Computed values

DFT (r2SCAN) predicts that Sn4In4Cd in Cm (remark: doubtful: the cell and its end members may not have kept one structure) has a mixing enthalpy with respect to I4/mmm CdIn8 and I4/mmm CdSn8 of -2.450 meV atom⁻¹.